Crystal  Space group  Functional  Remark  Heat of formation [eV/atom]
HfMnCoSn  F-43m  RPA@r²SCAN  -  -0.24
Ir8Cu  I4/mmm  PET-OMat-S (machine-learned potential)  -  0.07
Pd2AuCuSn4  P312, No. 149  HSE  doubtful: it includes the strain energy of another functional's geometry  -0.36
Na2RuBr6  R-3, No. 148  r²SCAN+rVV10  -  -1.18
NbNi6Si  P4/mmm  r²SCAN  -  -0.33
MgCd7Te8  I-42m, No. 121  vdW-DF  doubtful: it includes the strain energy of another functional's geometry  -0.50
Fe4CoRh  F-43m, No. 216  r²SCAN  -  0.11
Co2GaGe  Fm-3m, No. 225  WC  -  -0.22
HfNbCoSi2  C2/m  GGA-PBEsol  -  -0.84
Ti2CoPd3Ge3  Amm2, No. 38  SOGGA  doubtful: it includes the strain energy of another functional's geometry  -0.54
Pb2Mg6Se7S  Cm, No. 8  MS0  doubtful: it includes the strain energy of another functional's geometry  -1.08
Cu2HgGeOTe3  Cm  GGA-PBEsol  -  -0.20